r2SCAN+rVV10 predicts that interstitial Ru in α-As2Te3 [C2/m] (remark: this charge state isn't settled) has a dNN(Ru–As) at q = -2 of 2.43 Å.
DFT (r2SCAN) predicts that Ru on Ga's site in zinc-blende GaAs [F-43m] has a dNN(Ru–As) at q = +1 of 2.39 Å, a Δr(Ru) from the lattice site, q = +1 of 0.07 Å, a dNN(Ru–As) at q = 0 of 2.39 Å and a Δr(Ru) from the lattice site, q = 0 of 0.05 Å.
DD-RSH-CAM gives Ru on B's site in cubic BAs [F-43m] a dNN(Ru–As) at q = 0 of 2.25 Å, a Δr(Ru) from the lattice site, q = 0 of 0.11 Å, a dNN(Ru–As) at q = -1 of 2.22 Å and a Δr(Ru) from the lattice site, q = -1 of 0.35 Å.
DD-RSH-CAM gives Ru on Al's site in In3AlAs4 [P-43m] (an ordered alloy) a dNN(Ru–As) at q = 0 of 2.39 Å, a Δr(Ru) from the lattice site, q = 0 of 0.11 Å, a dNN(Ru–As) at q = -1 of 2.43 Å and a Δr(Ru) from the lattice site, q = -1 of 0.01 Å.